| Formula | Symmetry | Case | Method | Result |
|---|---|---|---|---|
| rhombohedral Mg4RhPd2Ag | R-3m, No. 166 | +1.5% (11-20) biaxial strain | LDA | density of states within about 0.2 eV of the Fermi level 0.414 states/eV per atom |
| MoCoGe | P63/mmc | at 6 GPa | PBEsol | density of states within about 0.2 eV of the Fermi level 1.087 states/eV per atom; enthalpy relative to the Pnma structure 100.2 meV/atom |
| Rh | Fm-3m | +2.4% uniaxial strain along [111], other dimensions held | WC | density of states within about 0.2 eV of the Fermi level 1.389 states/eV per atom; mean Fermi velocity 5.791 10⁵ m/s |
| tetragonal Co2HfSi2 | I4/mmm, No. 139 | +1% [110] uniaxial strain | r2SCAN | density of states within about 0.2 eV of the Fermi level 0.451 states/eV per atom; energy relative to the unstrained cell 1.387 meV/atom; uniaxial stress, positive in tension 3.205 GPa |
| cubic BaBiN3 | Pm-3m, No. 221 | constrained to the BaBiO3 lattice | PBEsol | density of states within about 0.2 eV of the Fermi level 1.107 states/eV per atom; shear modulus (Hill average) 33.90 GPa; Young's modulus (Hill average) 91.12 GPa; elastic constant C11 220.2 GPa; elastic constant C12 35.89 GPa; elastic constant C44 14.69 GPa |
| rhombohedral NiGaPb2O6 | R3, No. 146 | - | r2SCAN | density of states within about 0.2 eV of the Fermi level 0.207 states/eV per atom; spin polarisation near the Fermi level 41.39 %; largest spin moment on one atom 1.668 μB |
| cubic CaMgCo4 | F-43m, No. 216 | - | r²SCAN+rVV10 | density of states within about 0.2 eV of the Fermi level 0.765 states/eV per atom; spin polarisation near the Fermi level -71.85 %; largest spin moment on one atom 1.710 μB |
| trigonal CoCu2Al3 | P-3m1, No. 164 | - | MVS | density of states within about 0.2 eV of the Fermi level 0.279 states/eV per atom |
| cubic TaAu3 | Fm-3m, No. 225 | - | MS-PBEl | density of states within about 0.2 eV of the Fermi level 0.402 states/eV per atom; mean Fermi velocity 6.145 10⁵ m/s |
| orthorhombic Pd5In | Cmmm, No. 65 | +2.4% shear, axes [010] and [100] | PBEsol | density of states within about 0.2 eV of the Fermi level 0.911 states/eV per atom; energy relative to the unstrained cell 2.395 meV/atom; shear stress 2.089 GPa |
| rhombohedral Ca2Co3Au | R-3m, No. 166 | - | HSE06 | density of states within about 0.2 eV of the Fermi level 0.222 states/eV per atom; spin polarisation near the Fermi level 13.08 %; largest spin moment on one atom 1.909 μB |
| trigonal Hg3RbNa2BiAs | P3m1, No. 156 | - | HSE06 | density of states within about 0.2 eV of the Fermi level 0.270 states/eV per atom |
| hexagonal Cr2N | - | - | HISS | density of states within about 0.2 eV of the Fermi level 0.238 states/eV per atom |
| Y4Zn3Ga | R-3m | - | PBEsol | density of states within about 0.2 eV of the Fermi level 0.948 states/eV per atom |
| orthorhombic Ba3GeAlSn2 | Imm2, No. 44 | -4.5% [100] uniaxial strain | HSE06 | density of states within about 0.2 eV of the Fermi level 0.472 states/eV per atom; energy relative to the unstrained cell 14.61 meV/atom; uniaxial stress, positive in tension -3.114 GPa |
| Fe5Pt3 | I-4m2 | at 3 GPa | MS1 | density of states within about 0.2 eV of the Fermi level 0.646 states/eV per atom; spin polarisation near the Fermi level -61.09 %; largest spin moment on one atom 3.107 μB |